Simulation summary

Al3 Y4 Zn1(110) in P4/mmm, 12.4 Å film
functional: GGA-PBEsol
work function φ: 3.58 eV

Al2 In1 Ir3(110) in P4/mmm, 10.5 Å film
functional: GGA-PBEsol
work function φ: 4.97 eV

Ca1 Rh1 Sb2(100) in P4/nmm, 6.5 Å film
functional: BLYP
work function φ: 3.56 eV

Hf1 N4 Ti1 V2(11-20) in R3m, 4.5 Å film
functional: GGA-PBEsol
work function φ: 3.61 eV